Calculated properties

α-cristobalite SiO2(101) with 4.9 single silanols per nm², band of the antisymmetric C-H stretch of CH3 bonded to O (2 modes per cell) at the reacting site after the step O-H* + Hf(MeCp)2Me(OMe) → O-Hf(MeCp)2(OMe)* + CH4, 1.6 nm² cell
functional: r²SCAN+rVV10
remark: the product may have lower forms
mean length of the stretching bonds: 1.095 Å
Cartesian force constant between the bond's two atoms (along the bond): 29.0 eV/Å²

hydroxylated monoclinic HfO$_2$($\bar{1}$11) slab carrying 2.3 bridging and 2.3 terminal OH groups per square nanometer, band of the antisymmetric Hf-O stretch of O bonded to three Hf (mixed with the antisymmetric Hf-O stretch of O bonded to two Hf; one mode per cell) at the reacting site after the step O-H* + O-HfCl3* → (O)2HfCl2* + HCl (earlier: HfCl4 binds at O-H and loses Cl as HCl), 1.3 nm² cell
functional: GGA-PBEsol
remark: the product may have lower forms
mean length of the stretching bonds: 1.951 Å